| compound | symmetry | case | theory | remark | result | experiment |
|---|---|---|---|---|---|---|
| CdSe | R3m | on the lattice of CdS | DFT-HSE06 | - | theoretical smallest direct gap 1.829 eV | unstrained CdSe (hexagonal, P63mc): band gap = 1.7 eV |
| FeMnPt4Ti2 | #65 | - | DFT (LDA) | doubtful: it includes the strain energy of another functional's geometry | energy of mixing from TiFePt2 and TiMnPt2 in the I4/mmm structure 0.269 meV/atom | - |
| C4Hf3Nb | #65 | - | DFT-HSE06 | - | formation energy -0.99 eV per atom | - |
| AsClSe | #156 | - | HSE06+D3 | - | lattice constant a 3.695 Å; lattice constant c 6.163 Å; density 4.315 g/cm³; mean distance to the nearest neighbour 2.612 Å; shortest distance from Se to its first shell of neighbours 2.571 Å; longest distance from Se to its first shell of neighbours 2.571 Å | - |